Simulation summary

Crystal, Space group, Functional, Remark, Result
RuPt2Cd, P4/mmm, PET-OMAD-S (machine-learned potential), -, elastic constant C44 69.98 GPa; Poisson's ratio (Hill average) 0.323; longitudinal speed of sound in a polycrystal 4.433 km/s; transverse speed of sound in a polycrystal 2.268 km/s; elastic Debye temperature 304.0 K
TaSe2H, R3m, PET-OMAD-S+D3(BJ) (machine-learned potential), -, elastic constant C44 14.38 GPa; Poisson's ratio (Hill average) 0.264
Mo4AuC2As, P-6m2, PET-OMat-S (machine-learned potential), -, elastic constant C44 82.19 GPa; Poisson's ratio (Hill average) 0.336; longitudinal speed of sound in a polycrystal 5.302 km/s; transverse speed of sound in a polycrystal 2.638 km/s; elastic Debye temperature 367.2 K
Mg2Ti2Zr, I4/mmm, PET-OMAD-S (machine-learned potential), doubtful: it relaxed to a cell whose proportions differ from the given one's by over 8%, elastic constant C44 51.90 GPa; Poisson's ratio (Hill average) 0.344; longitudinal speed of sound in a polycrystal 4.824 km/s; transverse speed of sound in a polycrystal 2.350 km/s; elastic Debye temperature 290.9 K
MoSi2-type Zr2Pd, I4/mmm, DFT-PBEsol, -, elastic constant C44 67.11 GPa; Poisson's ratio (Hill average) 0.329; longitudinal speed of sound in a polycrystal 4.987 km/s; transverse speed of sound in a polycrystal 2.516 km/s; elastic Debye temperature 312.4 K
TaNb2TiN4, P3m1, PET-MAD-S 1.6 (machine-learned potential), -, elastic constant C44 201.2 GPa; Poisson's ratio (Hill average) 0.169; longitudinal speed of sound in a polycrystal 7.691 km/s; transverse speed of sound in a polycrystal 4.853 km/s; elastic Debye temperature 724.1 K
Ge3Si5C8, P3m1, PET-MAD-S 1.6 (machine-learned potential), -, elastic constant C44 146.0 GPa; Poisson's ratio (Hill average) 0.170; Vickers hardness (empirical estimate) 25.39 GPa; longitudinal speed of sound in a polycrystal 9.907 km/s; transverse speed of sound in a polycrystal 6.245 km/s; elastic Debye temperature 921.8 K
ordered AlP0.25As0.75, R3m, PET-OMAD-S (machine-learned potential), -, elastic constant C44 32.24 GPa; Poisson's ratio (Hill average) 0.278; Vickers hardness (empirical estimate) 5.577 GPa; longitudinal speed of sound in a polycrystal 5.952 km/s; transverse speed of sound in a polycrystal 3.300 km/s; elastic Debye temperature 389.1 K
Ta2HfB6, P6/mmm, SevenNet-0 (machine-learned potential), -, elastic constant C44 75.45 GPa; Poisson's ratio (Hill average) 0.363; longitudinal speed of sound in a polycrystal 6.031 km/s; transverse speed of sound in a polycrystal 2.800 km/s; elastic Debye temperature 443.5 K
VRh2Pt, P4/mmm, PET-OMAD-S (machine-learned potential), -, elastic constant C44 190.0 GPa; Poisson's ratio (Hill average) 0.254; longitudinal speed of sound in a polycrystal 5.885 km/s; transverse speed of sound in a polycrystal 3.379 km/s; elastic Debye temperature 468.4 K
CsIF2, P63/mmc, PBEsol+D3(BJ), -, elastic constant C44 -1.93 GPa
K6OTe2, Fm-3m, DFT-PBEsol, -, elastic constant C44 8.27 GPa; Poisson's ratio (Hill average) 0.238; longitudinal speed of sound in a polycrystal 3.027 km/s; transverse speed of sound in a polycrystal 1.775 km/s; elastic Debye temperature 182.8 K
MgHg3S2Se2, R3m, SG4, -, elastic constant C44 12.70 GPa; Poisson's ratio (Hill average) 0.375; longitudinal speed of sound in a polycrystal 3.302 km/s; transverse speed of sound in a polycrystal 1.475 km/s; elastic Debye temperature 166.3 K
In2Ga3P3Sb2, R3m, MACE-MPA-0 (machine-learned potential), -, elastic constant C44 19.82 GPa; Poisson's ratio (Hill average) 0.317; Vickers hardness (empirical estimate) 3.414 GPa; longitudinal speed of sound in a polycrystal 4.173 km/s; transverse speed of sound in a polycrystal 2.160 km/s; elastic Debye temperature 241.3 K
YCu2Al3, P6/mmm, PET-OMAD-S (machine-learned potential), -, elastic constant C44 70.10 GPa; Poisson's ratio (Hill average) 0.214; longitudinal speed of sound in a polycrystal 6.035 km/s; transverse speed of sound in a polycrystal 3.639 km/s; elastic Debye temperature 472.9 K
RbAuS, P-6m2, MACE-MPA-0 (machine-learned potential), -, elastic constant C44 12.11 GPa; Poisson's ratio (Hill average) 0.327; longitudinal speed of sound in a polycrystal 2.949 km/s; transverse speed of sound in a polycrystal 1.496 km/s; elastic Debye temperature 163.2 K
Mg2CdHgSe4, I-42m, PET-OMat-S (machine-learned potential), -, elastic constant C44 22.11 GPa; Poisson's ratio (Hill average) 0.343; longitudinal speed of sound in a polycrystal 3.616 km/s; transverse speed of sound in a polycrystal 1.766 km/s; elastic Debye temperature 193.1 K
Ti6NbAlC4, P-6m2, PET-MAD-S 1.6 (machine-learned potential), -, elastic constant C44 39.80 GPa; Poisson's ratio (Hill average) 0.359; longitudinal speed of sound in a polycrystal 6.878 km/s; transverse speed of sound in a polycrystal 3.225 km/s; elastic Debye temperature 460.6 K
Li4AuCl3, Pm-3m, DFT-PBEsol, -, elastic constant C44 18.80 GPa; Poisson's ratio (Hill average) 0.242; longitudinal speed of sound in a polycrystal 3.890 km/s; transverse speed of sound in a polycrystal 2.269 km/s; elastic Debye temperature 290.7 K
HfAg, P4/nmm, PET-OMAD-S (machine-learned potential), -, elastic constant C44 83.52 GPa; Poisson's ratio (Hill average) 0.306; longitudinal speed of sound in a polycrystal 3.926 km/s; transverse speed of sound in a polycrystal 2.077 km/s; elastic Debye temperature 259.8 K
Cd3Hg2S4Te, R3m, DFT-PBEsol, -, elastic constant C44 12.76 GPa; Poisson's ratio (Hill average) 0.375; longitudinal speed of sound in a polycrystal 3.490 km/s; transverse speed of sound in a polycrystal 1.562 km/s; elastic Debye temperature 175.7 K
Ti4CdAg, P4/mmm, MACE-MPA-0 (machine-learned potential), -, elastic constant C44 62.69 GPa; Poisson's ratio (Hill average) 0.339; longitudinal speed of sound in a polycrystal 4.979 km/s; transverse speed of sound in a polycrystal 2.459 km/s; elastic Debye temperature 314.9 K
WFe5, P-62m, SevenNet-0 (machine-learned potential), -, elastic constant C44 40.22 GPa; Poisson's ratio (Hill average) 0.381; longitudinal speed of sound in a polycrystal 4.645 km/s; transverse speed of sound in a polycrystal 2.039 km/s; elastic Debye temperature 300.8 K
LiTaPtZn, F-43m, DFT-PBEsol, -, elastic constant C44 132.7 GPa; Poisson's ratio (Hill average) 0.303; longitudinal speed of sound in a polycrystal 4.640 km/s; transverse speed of sound in a polycrystal 2.466 km/s; elastic Debye temperature 338.8 K